CH4 on β-Si3N4(0001) with surface coverages of 6.0 NH2/nm² and 6.0 NH/nm², coverage 0.67 per nm², intact / CCSD(T)-corrected RPA+rSE//r2SCAN+rVV10 (remark: not checked against measurements) / adsorption energy (negative if bound): -0.11 eV
MoOBr4 adsorbed on Mo(321) / optB88-vdW//rev-vdW-DF2 (remark: the same calculation in rev-vdW-DF2 missed its lab check; some starts fell apart, so it may be short-lived) / adsorption energy (negative if bound): -6.51 eV / formation energy (against Mo(s), HBr(g), H2O(g) and H2(g)): -7.92 eV
SiMe4 adsorbed on hydroxylated monoclinic HfO2(-111), with 2.3 terminal OH, 2.3 bridging OH and 2.3 H2O per nm², coverage 0.76 per nm², intact / RPBE-D3//r2SCAN+rVV10 (remark: not checked against measurements) / adsorption energy (negative if bound): -0.50 eV
NMe3 adsorbed on bare Ge(100), with buckled dimers (p(2×2)), coverage 0.78 per nm², intact / rev-vdW-DF2//r2SCAN+rVV10 (remark: the same calculation in r2SCAN+rVV10 missed its lab check) / adsorption energy (negative if bound): -1.26 eV
CH3C(CH2)NCCH2 adsorbed on the (111) facet of CoSi2 with Si as the terminating layer / optB88-vdW//rev-vdW-DF2 (remark: the same calculation in rev-vdW-DF2 missed its lab check) / adsorption energy (negative if bound): -2.29 eV / formation energy (against CH4(g), NH3(g) and H2(g)): 5.09 eV
P(CH3)3* on Cu(111) / r2SCAN+rVV10//rev-vdW-DF2 (remark: the same calculation in rev-vdW-DF2 missed its lab check) / adsorption energy (negative if bound): -1.77 eV / formation energy (against CH4(g), PH3(g) and H2(g)): -0.27 eV
atomic N adsorbed on 4H-SiC(0001), with one H on each top Si atom, coverage 1.02 per nm² / ωB97M-V//r2SCAN+rVV10 (remark: not checked against measurements; at best metastable, as a reacted form is lower in r2SCAN+rVV10; a bond of the surface opens) / adsorption energy (negative if bound): -1.72 eV / adsorption energy (against half a free N2 molecule): 3.29 eV
NH2 on the bare ruthenium (0001) surface, coverage 0.99 per nm², intact / RPA@PBEsol//r2SCAN+rVV10 / adsorption energy (negative if bound): -3.02 eV
acetylacetone (enol) adsorbed on Si(100)-(2×1), with one OH and one H on each dimer, and every OH on the same side of the row, coverage 0.85 per nm², intact / rev-vdW-DF2//r2SCAN+rVV10 (remark: not checked against measurements; at best metastable, as a reacted form is lower in r2SCAN+rVV10) / adsorption energy (negative if bound): -0.65 eV
atomic Cl adsorbed on Si-terminated TaSi2(10-12) / r2SCAN+rVV10//rev-vdW-DF2 (remark: the same calculation in rev-vdW-DF2 missed its lab check) / adsorption energy (negative if bound): -3.72 eV / formation energy (against HCl(g) and H2(g)): -1.45 eV
AlI3 adsorbed on the Al/Ni termination of NiAl(110) / RPBE//rev-vdW-DF2 (remark: the same calculation in rev-vdW-DF2 missed its lab check) / adsorption energy (negative if bound): -0.83 eV / formation energy (against Al(s), HI(g) and H2(g)): -3.51 eV
atomic O adsorbed on α-cristobalite SiO2(101) with 4.9 Si-CH3 per nm², coverage 0.61 per nm² / ωB97M-V//r2SCAN+rVV10 (remark: not checked against measurements; at best metastable, as a reacted form is lower in r2SCAN+rVV10) / adsorption energy (negative if bound): -0.14 eV / adsorption energy (against half a free O2 molecule): 2.54 eV
NF3 adsorbed on the clean β-Ga2O3(010) surface, coverage 0.73 per nm², intact / RPBE-D3//r2SCAN+rVV10 (remark: not checked against measurements; the surface is metastable, as it has a lower form; at best metastable, as a reacted form is lower in r2SCAN+rVV10) / adsorption energy (negative if bound): -0.13 eV
BCl3 adsorbed on bare monoclinic ZrO2(-111), coverage 0.75 per nm², intact / HSE06-D3//r2SCAN+rVV10 (remark: not checked against measurements) / adsorption energy (negative if bound): -3.08 eV
SiMe4 adsorbed on bare anatase TiO2(101), coverage 0.86 per nm², intact / ωB97M-V//r2SCAN+rVV10 (remark: not checked against measurements) / adsorption energy (negative if bound): -0.69 eV
CH2NH adsorbed on the (110) facet of Al3Ta with Al as the terminating layer / r2SCAN+rVV10//rev-vdW-DF2 (remark: the same calculation in rev-vdW-DF2 missed its lab check) / adsorption energy (negative if bound): -1.67 eV / formation energy (against CH4(g), NH3(g) and H2(g)): 1.01 eV